Calculated properties

With B3LYP-D4/C-PCM, we obtain for the third intermediate in the aqueous cleavage of the Si-N bond of SiF2-NH in the ring SiF2NH(SiH2NH)2 (a cluster model of silicon nitride) by water (helped by H3PO4) (3 further explicit waters, etchant at 1 mol/L, associative path; at this point: adduct) a Si-N bond distance (bond to the leaving group) of 1.779 Å.
With harmonic transition-state theory on RPBE//rev-vdW-DF2, we obtain for the surface reaction SiHCl<sub>3</sub>_ad → SiCl<sub>3</sub>_ad + H_ad on Si-terminated NbSi<sub>2</sub>(10-12) in the presence of 6.5 coadsorbed Br per nm² (surface cell area 1.53 nm²) (remark: the barrier may be too high, as the path starts above the reactants' lowest state; the surface itself rearranges; the layer rearranges into a higher form than its reference, and a lower one may exist; may be too fast, as any rise to the separated fragments isn't counted) a log10(reaction probability per collision from the gas) at 300 °C, site blocking by the layer ignored of -27.1.
Calculations on the aqueous conversion of [CuI2(H2O)3] (square pyramidal, doublet) to [CuI2(H2O)4] (octahedral, doublet) (reaction balanced with liquid water) with ωB97M-V/SMD//B3LYP-D4 with 12 explicit outer waters and a learned potential's vibrations (remark: not checked against measurements; unsure by about 10 kJ/mol) yield a standard Gibbs energy change (ΔG°, 25 °C) of 14.0 kJ/mol.
With PBEsol, we obtain for C diffusion along the Σ27 (115)[1-10] symmetric tilt grain boundary in fcc Cu (remark: the same calculation in r2SCAN missed its lab check) a substitutional C energy relative to the most stable C site there of 0.87 eV and an energy of interstitial C above the most favourable C configuration there of 0.00 eV.
Calculations on a complex of a boron-for-magnesium substitution and a scandium-for-magnesium substitution in MgO (#225) (charge +2, Cs symmetry, local vibrational mode: the 3rd highest of 4, mostly of atoms other than the defect's B) with RPBE at r2SCAN's lattice (remark: its lab check passed, but had no case like this) yield a harmonic frequency ω of 839 cm-1.
Calculations on the reaction Al(CH3CH(CH2)CH3)3* → Al(CH3CH(CH2)CH3)2* + CH3CH(CH2)CH3* on Al/Sc-terminated Al3Sc(111) precovered with 2.5 CH3CH(CH2)CH3 per nm² (surface cell area 2.03 nm²) with RPBE//rev-vdW-DF2 (remark: any barrier to entering the layer is left out) yield a TS energy vs. gas-phase reactant of 2.56 eV.
Calculations on the band of the Si-O stretch of OH bonded to Si (mixed with the motion of the slab's own bonds; bend of OH bonded to Si; the higher in wavenumber of 2 such; 7 modes per cell) at the reacting site before the step Zr-O-H* + HfCl4 → Zr-O-HfCl3* + HCl (earlier: ZrCl4 binds at O-H and loses Cl as HCl, then H2O replaces the grafted group's Cl with OH, releasing HCl (three times)) on (101)-oriented alpha-cristobalite SiO<sub>2</sub> with 4.9 Q3 Si-OH surface sites per nm² (cell area 1.6 nm²) with PBEsol (remark: such values missed their lab check in r2SCAN+rVV10) yield an intensity-weighted harmonic frequency ΣI_iω_i/ΣI_i of 939 cm-1.
With LAK on r2SCAN geometries, we obtain for an O atom (bonded to 3 Ga; 3.58 Å from the defect) at interstitial H (charge -1; as a hydroxyl; nearest metals Ga at 2.4 Å, Zn at 2.5 Å, Zn at 2.7 Å, Ga at 3.2 Å and Ga at 3.2 Å) in gallium zinc oxide (amorphous, 2 Ga per 1 Zn) (remark: such values missed their lab check; a learned potential made the glass; metals trap two of the electrons) a ¹⁷O quadrupolar coupling constant C_Q of 5.66 MHz.
With LAK on r2SCAN geometries, we obtain for CdTe (F-43m) with Na on 1.56% of the Cd sites (2.3×10²⁰ cm⁻³) (periodic array of neutral dopants, at the undoped r2SCAN+rVV10 lattice, no spin-orbit coupling) (remark: not checked against measurements) a Fermi-surface band velocity as a fraction of the undoped band's, corrected for folding by the dopant superlattice of 0.94, a spectral weight of the band crossing E<sub>F</sub> after unfolding of 94 %, a sodium admixture in the band at the Fermi energy of 0.1 % and a site-projected band weight at the Fermi surface (replaced atom, before doping) of 0.3 %.
With ωB97X-D3(BJ), we obtain for an intermediate species in the vapor-phase ligand exchange of HfF<sub>4</sub> with In(CH<sub>3</sub>)<sub>3</sub> producing Hf(CH<sub>3</sub>)F<sub>3</sub> and In(CH<sub>3</sub>)<sub>2</sub>F (total spin 0, having both the existing and the new bonds) a hafnium–fluorine distance for the bond that the reaction cleaves of 2.01 Å, a MBO of the Hf–F bond that breaks in the reaction of 0.70, an indium–carbon distance for the bond that the reaction cleaves of 2.28 Å, a MBO of the In–C bond that breaks in the reaction of 0.65, a Hf–C separation for the bond created by the reaction of 2.52 Å and a Mayer bond order of the Hf–C bond formed in the reaction of 0.43.
With RPBE//rev-vdW-DF2, we obtain for SiCl<sub>3</sub>CH<sub>3</sub>(a) → CH<sub>3</sub>(a) + SiCl<sub>3</sub>(a) at the Si-terminated Mo<sub>5</sub>Si<sub>3</sub>(110) surface (remark: a lower path, on which other bonds change too, may exist; only an estimate, as no saddle converged; the reactant is unbound in this method, so this means little) a forward barrier E<sub>a</sub>,fwd, referenced to the adsorbed reactant of 1.84 eV.
With transition-state theory on r2SCAN+rVV10, we obtain for a single Pt adatom at a B step (with a triangular microfacet) of Ir(111) (remark: this method missed its lab check on barriers; the program warned about an electronic state) a Γ<sub>hop</sub> per path on the terrace at 25 °C of 7.9e+06 s⁻¹, a Γ<sub>hop</sub> per path on the terrace at 100 °C of 9.3e+07 s⁻¹, a Γ<sub>hop</sub> per path on the terrace at 250 °C of 1.5e+09 s⁻¹ and a Γ<sub>hop</sub> per path on the terrace at 400 °C of 7.3e+09 s⁻¹.
Calculations on a short-circuited TiN(111)/ZrO<sub>2</sub>(001)/TiN(111) capacitor with a polar Pca2_1 film and Ti-terminated electrodes (8 cation planes thick, rock-salt TiN strained to fit the film, abrupt single-domain model, polarization counted from cubic fluorite, with 1/2 O removed for each outermost cation at its top interface) with PBEsol with a finer k-mesh on r2SCAN+rVV10 geometries (remark: not checked against measurements) yield a net energy change on reversing the polarization from down to up of 0.02 J/m2.
Calculations on the ligand transfer F* + SiH2Cl2 → Cl* + SiH2FCl, which hands Cl to a top Zn atom (originally bonded to 4 F and 1 O) on fluorinated wurtzite ZnO (10-10) surface with an F coverage of 11.9 nm⁻² (1.34 nm² surface cell) with rev-vdW-DF2//r2SCAN+rVV10 (remark: not checked against measurements; the surface is metastable, as it has a lower form) yield an E<sub>ads</sub> before reaction (negative = bound) of -0.39 eV, an overall reaction energy, separated reactants to separated products of -0.94 eV, a ΔE<sub>rxn</sub> (separated reactants → adsorbed products, before desorption) of -1.35 eV and an energy change on desorption of the gaseous product of 0.40 eV.
With r2SCAN, we obtain for an yttrium-for-aluminum substitution in AlAs<sub>8</sub>Ga<sub>7</sub> (#216) (chemically ordered alloy) a net atomic charge of Y from Bader analysis, defect charge state 0 of 1.78 e.
Calculations on the aqueous cleavage of the Y-O bond of YCl2(H2O)-OY(OH)2(H2O) (a cluster model of Y2O3) by HF (3 further explicit waters, etchant at 1 mol/L, a path on which the metal first binds the new group) with ωB97M-V/SMD//B3LYP-D4 (remark: this method missed its lab check; includes the metal's uptake of water; the metal may hold too few waters; forms with a further bridge, which can be much lower, were left out) yield a ΔE<sub>el</sub> of the intermediate vs. separated reactants (scissile bond intact, new non-aqua ligand on the metal) of -215.3 kJ/mol and an electronic energy of the second transition state (Y–O bond breaking) with respect to the isolated reactants of -160.2 kJ/mol.